Calculated properties

slab model of the orthorhombic Pca21 Hf0.5Zr0.5O2 (111) surface (free-standing, 10 cation layers), polar c axis, layer-by-layer Hf/Zr ordering, OH⁻ and H⁺ adsorbed on the positive and negative faces respectively, each at 1 per 45 Å² / LDA on r2SCAN+rVV10 geometries (remark: not checked against measurements) / surface energy σ (mean of both faces, relative to the crystal and free H2O at 0 K): 1.14 J/m2 / energy with respect to the bulk monoclinic (P21/c) phase and isolated H2O at 0 K: 204.5 meV per cation / energy of the parent bulk crystal relative to the bulk monoclinic (P21/c) phase: 43.3 meV per cation / energy of reaction of the pristine film with H2O, per charge pair formed on its faces (negative if exothermic): -3.432 eV
a free-standing (11-20) film of 8 cation layers cut from hexagonal (P-3m1) La2O3, indexed on a 3.9 × 3.9 × 6.1 Å cell, with 2 H2O taken up on each face per 41 Å² cell / LDA on r2SCAN+rVV10 geometries (remark: the same calculation in r2SCAN+rVV10 missed its lab check) / surface energy σ (mean of both faces, relative to the crystal and free H2O at 0 K): -0.14 J/m2 / reaction energy per H2O taken up by the bare film (negative if exothermic): -1.758 eV